{"compound": "monoclinic ordered Mg₀.₂Hg₀.₂Zn₀.₆Te", "space_group": "#8", "system": "neutral magnesium-on-zinc antisite (site 2 of 3), pure-element reservoirs, 30-atom supercell", "method": "HSE06", "remark": "doubtful: it includes the strain energy of another functional's geometry", "defect formation enthalpy ΔH_f [eV]": -0.8}